crystal  system  functional  remark  result
the reaction (EtCp)* → cyclo[C(CHCH3)CHCHCHCH]* + H* on Ir(111)  -  harmonic transition-state theory on RPBE//rev-vdW-DF2  -  log₁₀ of the forward rate constant k<sub>f</sub> (s⁻¹) at 200 °C 8.1; log₁₀ of the forward rate constant k<sub>f</sub> (s⁻¹) at 300 °C 9.0; log₁₀ of the forward rate constant k<sub>f</sub> (s⁻¹) at 400 °C 9.7; log10 of the reverse rate coefficient in s⁻¹ per surface site at 300 °C, for unit coverages of the reacting species 5.1
conversion of adsorbed Al(CH<sub>3</sub>)<sub>2</sub>Cl<sub>2</sub> and adsorbed CoCl into adsorbed Al(CH<sub>3</sub>)Cl<sub>2</sub> and adsorbed Co(CH<sub>3</sub>)Cl on Al/Co-terminated CoAl(110)  -  harmonic transition-state theory on r2SCAN+rVV10//rev-vdW-DF2  the same calculation in rev-vdW-DF2 missed its lab check on barriers; a bond is so stretched that an adsorbate may be little more than its pieces; a pose with a barely broken bond is lower; the energy of spin polarization is rev-vdW-DF2's; the program warned about an electronic state; the slab's lower magnetic state isn't used; further bonds break past the saddle  log10 of the forward rate constant in s⁻¹ at 200 °C, per site at unit coverages 6.2; log10 of the forward rate constant in s⁻¹ at 300 °C, per site at unit coverages 7.2; log10 of the forward rate constant in s⁻¹ at 400 °C, per site at unit coverages 8.0
dissociation of adsorbed CNH<sub>2</sub> into adsorbed CNH and H on the Al/Rh-terminated RhAl(110) surface  -  harmonic transition-state theory on optB88-vdW//rev-vdW-DF2  the same calculation in rev-vdW-DF2 missed its lab check on barriers; a much lower path may exist  log₁₀ of the forward rate constant k<sub>f</sub> (s⁻¹) at 200 °C 0.6; log₁₀ of the forward rate constant k<sub>f</sub> (s⁻¹) at 300 °C 2.8; log₁₀ of the forward rate constant k<sub>f</sub> (s⁻¹) at 400 °C 4.3; log10 of the reverse rate coefficient in s⁻¹ per surface site at 300 °C, for unit coverages of the reacting species -1.5
reaction Ta(N(CH3)2)5* → Ta(CH3NCH2)(N(CH3)2)4* + H* on N-terminated ε-TaN(10-11)  -  harmonic transition-state theory on r2SCAN+rVV10//rev-vdW-DF2  the same calculation in rev-vdW-DF2 missed its lab check on barriers  log₁₀ of the forward rate constant k<sub>f</sub> (s⁻¹) at 200 °C 10.7; log₁₀ of the forward rate constant k<sub>f</sub> (s⁻¹) at 300 °C 11.1; log₁₀ of the forward rate constant k<sub>f</sub> (s⁻¹) at 400 °C 11.3; log10 of the reverse rate coefficient in s⁻¹ per surface site at 300 °C, for unit coverages of the reacting species -3.2; log10 of the fraction of gas-phase collisions with the surface that lead to reaction at 300 °C 0.0
SiBr<sub>2</sub>(CH<sub>3</sub>)<sub>2</sub>(ads) → SiBr(CH<sub>3</sub>)<sub>2</sub>(ads) + Br(ads) on the W(110) surface  -  harmonic transition-state theory on rev-vdW-DF2  this method missed its lab check on barriers; the barrier may be too low, as DFT didn't follow the whole path  log₁₀ of the forward rate constant k<sub>f</sub> (s⁻¹) at 200 °C 9.7; log₁₀ of the forward rate constant k<sub>f</sub> (s⁻¹) at 300 °C 10.2; log₁₀ of the forward rate constant k<sub>f</sub> (s⁻¹) at 400 °C 10.5; log10 of the reverse rate coefficient in s⁻¹ per surface site at 300 °C, for unit coverages of the reacting species 9.4; log10 of the fraction of gas-phase collisions with the surface that lead to reaction at 300 °C 0.0
SiClI* → SiI* + Cl* on the Si-terminated NbSi<sub>2</sub>(10-12) surface  -  harmonic transition-state theory on r2SCAN+rVV10//rev-vdW-DF2  the same calculation in rev-vdW-DF2 missed its lab check on barriers  log₁₀ of the forward rate constant k<sub>f</sub> (s⁻¹) at 200 °C 8.3; log₁₀ of the forward rate constant k<sub>f</sub> (s⁻¹) at 300 °C 9.0; log₁₀ of the forward rate constant k<sub>f</sub> (s⁻¹) at 400 °C 9.5
HCl* + O* → OH* + Cl* on Co(0001)  -  harmonic transition-state theory on rev-vdW-DF2  this method missed its lab check on barriers; the path may rise further; only an estimate, as no saddle converged  log10 of the forward rate constant in s⁻¹ at 200 °C, per site at unit coverages 11.1; log10 of the forward rate constant in s⁻¹ at 300 °C, per site at unit coverages 11.2; log10 of the forward rate constant in s⁻¹ at 400 °C, per site at unit coverages 11.3; log10 of the reverse rate coefficient in s⁻¹ per surface site at 300 °C, for unit coverages of the reacting species 0.3
the reaction CH2CNC* → CH2C* + CN* on Ni(111)  -  harmonic transition-state theory on rev-vdW-DF2  this method missed its lab check on barriers  log₁₀ of the forward rate constant k<sub>f</sub> (s⁻¹) at 200 °C 9.3; log₁₀ of the forward rate constant k<sub>f</sub> (s⁻¹) at 300 °C 10.0; log₁₀ of the forward rate constant k<sub>f</sub> (s⁻¹) at 400 °C 10.6; log10 of the reverse rate coefficient in s⁻¹ per surface site at 300 °C, for unit coverages of the reacting species 4.2
dissociation of adsorbed CH<sub>3</sub>CH<sub>2</sub>CH<sub>2</sub>CH into CH<sub>3</sub>CH<sub>2</sub>CH<sub>2</sub>C* and H* on Al-terminated θ-CuAl<sub>2</sub>(001)  -  harmonic transition-state theory on r2SCAN+rVV10//rev-vdW-DF2  the same calculation in rev-vdW-DF2 missed its lab check on barriers; the surface itself rearranges  log₁₀ of the forward rate constant k<sub>f</sub> (s⁻¹) at 200 °C -1.9; log₁₀ of the forward rate constant k<sub>f</sub> (s⁻¹) at 300 °C 0.8; log₁₀ of the forward rate constant k<sub>f</sub> (s⁻¹) at 400 °C 2.7; log10 of the reverse rate coefficient in s⁻¹ per surface site at 300 °C, for unit coverages of the reacting species 4.6
SiBrI* dissociation into SiI* and Br* on the Si-terminated C49-TiSi<sub>2</sub>(021) surface (a < c < b)  -  harmonic transition-state theory on optB88-vdW//rev-vdW-DF2  the same calculation in rev-vdW-DF2 missed its lab check on barriers; the surface itself rearranges  log₁₀ of the forward rate constant k<sub>f</sub> (s⁻¹) at 200 °C 10.8; log₁₀ of the forward rate constant k<sub>f</sub> (s⁻¹) at 300 °C 11.1; log₁₀ of the forward rate constant k<sub>f</sub> (s⁻¹) at 400 °C 11.3; log10 of the reverse rate coefficient in s⁻¹ per surface site at 300 °C, for unit coverages of the reacting species 4.9
dissociation of adsorbed cyclo[CH(O)CH<sub>2</sub>CH<sub>2</sub>CHCHCH<sub>2</sub>CH<sub>2</sub>CH] into cyclo[C(O)CH<sub>2</sub>CH<sub>2</sub>CHCHCH<sub>2</sub>CH<sub>2</sub>CH]* and H* on Cu(111)  -  harmonic transition-state theory on optB88-vdW//rev-vdW-DF2  the same calculation in rev-vdW-DF2 missed its lab check on barriers  log₁₀ of the forward rate constant k<sub>f</sub> (s⁻¹) at 200 °C 6.3; log₁₀ of the forward rate constant k<sub>f</sub> (s⁻¹) at 300 °C 7.5; log₁₀ of the forward rate constant k<sub>f</sub> (s⁻¹) at 400 °C 8.4; log10 of the reverse rate coefficient in s⁻¹ per surface site at 300 °C, for unit coverages of the reacting species 3.6
reaction Al(hfac)(CH3)* → Al(hfac)* + CH3* on Rh(211)  hfac: hexafluoroacetylacetonate  harmonic transition-state theory on optB88-vdW//rev-vdW-DF2  the same calculation in rev-vdW-DF2 missed its lab check on barriers  log₁₀ of the forward rate constant k<sub>f</sub> (s⁻¹) at 200 °C 12.3; log₁₀ of the forward rate constant k<sub>f</sub> (s⁻¹) at 300 °C 12.4; log₁₀ of the forward rate constant k<sub>f</sub> (s⁻¹) at 400 °C 12.4; log10 of the reverse rate coefficient in s⁻¹ per surface site at 300 °C, for unit coverages of the reacting species 8.1
dissociation of adsorbed Si<sub>2</sub> into 2 adsorbed Si atoms on Ru(10-15)  -  harmonic transition-state theory on optB88-vdW//rev-vdW-DF2  the same calculation in rev-vdW-DF2 missed its lab check on barriers; an adsorbate's atoms are at most weakly bonded to each other  log₁₀ of the forward rate constant k<sub>f</sub> (s⁻¹) at 200 °C 6.2; log₁₀ of the forward rate constant k<sub>f</sub> (s⁻¹) at 300 °C 7.3; log₁₀ of the forward rate constant k<sub>f</sub> (s⁻¹) at 400 °C 8.2
the reaction Al(CH3CH(CH2)CH3)(CH2CHCH2)* → Al(CH3CH(CH2)CH3)* + CH2CHCH2* on Al/Ir-terminated IrAl(110)  -  harmonic transition-state theory on rev-vdW-DF2  this method missed its lab check on barriers  log₁₀ of the forward rate constant k<sub>f</sub> (s⁻¹) at 200 °C 9.8; log₁₀ of the forward rate constant k<sub>f</sub> (s⁻¹) at 300 °C 10.3; log₁₀ of the forward rate constant k<sub>f</sub> (s⁻¹) at 400 °C 10.7; log10 of the reverse rate coefficient in s⁻¹ per surface site at 300 °C, for unit coverages of the reacting species 5.6
the reaction NH3* → NH2* + H* on Mo(110) precovered with 1.7 (Cp) per nm²  1.75 nm² cell  harmonic transition-state theory on r2SCAN+rVV10//rev-vdW-DF2  the same calculation in rev-vdW-DF2 missed its lab check on clean surfaces' barriers  log₁₀ of the forward rate constant k<sub>f</sub> (s⁻¹) at 200 °C 5.7; log₁₀ of the forward rate constant k<sub>f</sub> (s⁻¹) at 300 °C 6.8; log₁₀ of the forward rate constant k<sub>f</sub> (s⁻¹) at 400 °C 7.6; log10 of the reverse rate coefficient in s⁻¹ per surface site at 300 °C, for unit coverages of the reacting species -2.2
COH* dissociation to CO* + H* on the (110) face of the γ phase of TiAl, Al-terminated  -  harmonic transition-state theory on r2SCAN+rVV10//rev-vdW-DF2  the same calculation in rev-vdW-DF2 missed its lab check on barriers; the slab's lower magnetic state isn't used  log₁₀ of the forward rate constant k<sub>f</sub> (s⁻¹) at 200 °C 6.4; log₁₀ of the forward rate constant k<sub>f</sub> (s⁻¹) at 300 °C 7.6; log₁₀ of the forward rate constant k<sub>f</sub> (s⁻¹) at 400 °C 8.4; log10 of the reverse rate coefficient in s⁻¹ per surface site at 300 °C, for unit coverages of the reacting species -1.5
the reaction NiCp(NO)* → Ni(NO)* + (Cp)* on Si-terminated NiSi2(111)  -  harmonic transition-state theory on RPBE//rev-vdW-DF2  -  log₁₀ of the forward rate constant k<sub>f</sub> (s⁻¹) at 200 °C 11.6; log₁₀ of the forward rate constant k<sub>f</sub> (s⁻¹) at 300 °C 11.9; log₁₀ of the forward rate constant k<sub>f</sub> (s⁻¹) at 400 °C 12.1; log10 of the reverse rate coefficient in s⁻¹ per surface site at 300 °C, for unit coverages of the reacting species 7.5; log10 of the fraction of gas-phase collisions with the surface that lead to reaction at 300 °C -4.1
splitting of surface-bound AlH<sub>2</sub>(acac) into AlH<sub>2</sub> and acac adsorbates on the NiAl(110) surface terminated by aluminum and nickel  acac: acetylacetonate  harmonic transition-state theory on optB88-vdW//rev-vdW-DF2  the same calculation in rev-vdW-DF2 missed its lab check on barriers  log₁₀ of the forward rate constant k<sub>f</sub> (s⁻¹) at 200 °C 0.0; log₁₀ of the forward rate constant k<sub>f</sub> (s⁻¹) at 300 °C 2.3; log₁₀ of the forward rate constant k<sub>f</sub> (s⁻¹) at 400 °C 3.9; log10 of the reverse rate coefficient in s⁻¹ per surface site at 300 °C, for unit coverages of the reacting species 9.9; log10 of the fraction of gas-phase collisions with the surface that lead to reaction at 300 °C -0.3
reaction Zr(cyclo[CCHCHCHCH])* → Zr* + cyclo[CCHCHCHCH]* on Si-terminated ZrSi2(021) (axes c < a < b)  -  harmonic transition-state theory on RPBE//rev-vdW-DF2  -  log₁₀ of the forward rate constant k<sub>f</sub> (s⁻¹) at 200 °C -9.3; log₁₀ of the forward rate constant k<sub>f</sub> (s⁻¹) at 300 °C -5.3; log₁₀ of the forward rate constant k<sub>f</sub> (s⁻¹) at 400 °C -2.5; log10 of the reverse rate coefficient in s⁻¹ per surface site at 300 °C, for unit coverages of the reacting species 4.2
CH<sub>2</sub>CHC* → CHCHC* + H* on Si-terminated HfSi(210) (b < c < a)  -  harmonic transition-state theory on optB88-vdW//rev-vdW-DF2  the same calculation in rev-vdW-DF2 missed its lab check on barriers  log₁₀ of the forward rate constant k<sub>f</sub> (s⁻¹) at 200 °C 2.1; log₁₀ of the forward rate constant k<sub>f</sub> (s⁻¹) at 300 °C 3.9; log₁₀ of the forward rate constant k<sub>f</sub> (s⁻¹) at 400 °C 5.2; log10 of the reverse rate coefficient in s⁻¹ per surface site at 300 °C, for unit coverages of the reacting species 5.2
reaction Pt(MeCp)(CH3)3* → Pt(MeCp)(CH2)(CH3)2* + H* on Si-terminated PtSi(011) (axes b < a < c)  -  harmonic transition-state theory on optB88-vdW//rev-vdW-DF2  the same calculation in rev-vdW-DF2 missed its lab check on barriers  log₁₀ of the forward rate constant k<sub>f</sub> (s⁻¹) at 200 °C -2.8; log₁₀ of the forward rate constant k<sub>f</sub> (s⁻¹) at 300 °C -0.1; log₁₀ of the forward rate constant k<sub>f</sub> (s⁻¹) at 400 °C 1.7; log10 of the reverse rate coefficient in s⁻¹ per surface site at 300 °C, for unit coverages of the reacting species -14.3; log10 of the fraction of gas-phase collisions with the surface that lead to reaction at 300 °C -9.1
the reaction BC* → B* + C* on Ru/Si-terminated CsCl-type RuSi(110)  -  harmonic transition-state theory on r2SCAN+rVV10//rev-vdW-DF2  the same calculation in rev-vdW-DF2 missed its lab check on barriers; the surface itself rearranges  log₁₀ of the forward rate constant k<sub>f</sub> (s⁻¹) at 200 °C 0.5; log₁₀ of the forward rate constant k<sub>f</sub> (s⁻¹) at 300 °C 2.7; log₁₀ of the forward rate constant k<sub>f</sub> (s⁻¹) at 400 °C 4.3
Ti(cyclo[CCHCHCHCH])Cl<sub>3</sub>* → TiCl<sub>3</sub>* + cyclo[CCHCHCHCH]* on the N/Ti-terminated TiN(100) surface  -  harmonic transition-state theory on rev-vdW-DF2  this method missed its lab check on barriers; close to its periodic image, so may depend on the cell's size  log₁₀ of the forward rate constant k<sub>f</sub> (s⁻¹) at 200 °C -8.3; log₁₀ of the forward rate constant k<sub>f</sub> (s⁻¹) at 300 °C -4.6; log₁₀ of the forward rate constant k<sub>f</sub> (s⁻¹) at 400 °C -2.0; log10 of the reverse rate coefficient in s⁻¹ per surface site at 300 °C, for unit coverages of the reacting species 8.5
reaction Mo(C6H6)2* → Mo(cyclo[CCHCHCHCHCH])(C6H6)* + H* on Si-terminated tetragonal MoSi2(112) precovered with 15.7 Si per nm²  A = 1.65 nm²  harmonic transition-state theory on optB88-vdW//rev-vdW-DF2  the same calculation in rev-vdW-DF2 missed its lab check on clean surfaces' barriers; the surface itself rearranges; the layer rearranges into a lower form than its reference; the search may have missed a lower arrangement of the layer; the layer is metastable; the barrier may be too low, as DFT didn't follow the whole path; no saddle, as the path falls straight to the products; may be too fast, as any rise to the separated fragments isn't counted  log₁₀ of the forward rate constant k<sub>f</sub> (s⁻¹) at 200 °C 13.0; log₁₀ of the forward rate constant k<sub>f</sub> (s⁻¹) at 300 °C 13.1; log₁₀ of the forward rate constant k<sub>f</sub> (s⁻¹) at 400 °C 13.1; log10 of the fraction of gas-phase collisions with the surface that lead to reaction at 300 °C 0.0
the reaction HCO* → CH* + O* on Ni/Si-terminated NiSi(111)  -  harmonic transition-state theory on rev-vdW-DF2  this method missed its lab check on barriers  log₁₀ of the forward rate constant k<sub>f</sub> (s⁻¹) at 200 °C 7.5; log₁₀ of the forward rate constant k<sub>f</sub> (s⁻¹) at 300 °C 8.5; log₁₀ of the forward rate constant k<sub>f</sub> (s⁻¹) at 400 °C 9.2; log10 of the reverse rate coefficient in s⁻¹ per surface site at 300 °C, for unit coverages of the reacting species -0.5
CH<sub>2</sub>C(C)CH* → CH<sub>2</sub>CC* + CH* on Al-terminated RuAl(100)  -  harmonic transition-state theory on optB88-vdW//rev-vdW-DF2  the same calculation in rev-vdW-DF2 missed its lab check on barriers  log₁₀ of the forward rate constant k<sub>f</sub> (s⁻¹) at 200 °C 0.7; log₁₀ of the forward rate constant k<sub>f</sub> (s⁻¹) at 300 °C 3.1; log₁₀ of the forward rate constant k<sub>f</sub> (s⁻¹) at 400 °C 4.7; log10 of the reverse rate coefficient in s⁻¹ per surface site at 300 °C, for unit coverages of the reacting species 3.1
RhCl(CO)* ⟶ Rh(CO)* + Cl* at the Si-terminated (011) facet of RhSi (MnP structure type, lattice constants b < a < c)  -  harmonic transition-state theory on rev-vdW-DF2  this method missed its lab check on barriers  log₁₀ of the forward rate constant k<sub>f</sub> (s⁻¹) at 200 °C 9.1; log₁₀ of the forward rate constant k<sub>f</sub> (s⁻¹) at 300 °C 9.7; log₁₀ of the forward rate constant k<sub>f</sub> (s⁻¹) at 400 °C 10.2; log10 of the reverse rate coefficient in s⁻¹ per surface site at 300 °C, for unit coverages of the reacting species 7.9
reaction CO* → C* + O* on Si-terminated CoSi2(111) precovered with 16.1 Si per nm²  A = 1.12 nm²  harmonic transition-state theory on optB88-vdW//rev-vdW-DF2  the same calculation in rev-vdW-DF2 missed its lab check on clean surfaces' barriers  log₁₀ of the forward rate constant k<sub>f</sub> (s⁻¹) at 200 °C -5.3; log₁₀ of the forward rate constant k<sub>f</sub> (s⁻¹) at 300 °C -2.4; log₁₀ of the forward rate constant k<sub>f</sub> (s⁻¹) at 400 °C -0.3; log10 of the fraction of gas-phase collisions with the surface that lead to reaction at 300 °C -16.4
the reaction CH3CC* → CH2CC* + H* on Sc/Si-terminated ScSi(010) (axes c < a < b)  -  harmonic transition-state theory on RPBE//rev-vdW-DF2  -  log₁₀ of the forward rate constant k<sub>f</sub> (s⁻¹) at 200 °C 2.9; log₁₀ of the forward rate constant k<sub>f</sub> (s⁻¹) at 300 °C 4.5; log₁₀ of the forward rate constant k<sub>f</sub> (s⁻¹) at 400 °C 5.6; log10 of the reverse rate coefficient in s⁻¹ per surface site at 300 °C, for unit coverages of the reacting species 4.1
reaction HfCpN* → HfN* + (Cp)* on Hf/N-terminated HfN(100)  -  harmonic transition-state theory on optB88-vdW//rev-vdW-DF2  the same calculation in rev-vdW-DF2 missed its lab check on barriers; the program warned about an electronic state; DFT didn't follow the whole path  log₁₀ of the forward rate constant k<sub>f</sub> (s⁻¹) at 200 °C 4.3; log₁₀ of the forward rate constant k<sub>f</sub> (s⁻¹) at 300 °C 5.8; log₁₀ of the forward rate constant k<sub>f</sub> (s⁻¹) at 400 °C 6.8; log10 of the reverse rate coefficient in s⁻¹ per surface site at 300 °C, for unit coverages of the reacting species 9.0
*MoO(OH)Br<sub>2</sub> → *MoOBr<sub>2</sub> + *OH on β-Mo<sub>2</sub>N(001) (Mo/N-terminated)  -  harmonic transition-state theory on r2SCAN+rVV10//rev-vdW-DF2  the same calculation in rev-vdW-DF2 missed its lab check on barriers  log₁₀ of the forward rate constant k<sub>f</sub> (s⁻¹) at 200 °C 2.6; log₁₀ of the forward rate constant k<sub>f</sub> (s⁻¹) at 300 °C 4.5; log₁₀ of the forward rate constant k<sub>f</sub> (s⁻¹) at 400 °C 5.8; log10 of the reverse rate coefficient in s⁻¹ per surface site at 300 °C, for unit coverages of the reacting species 12.0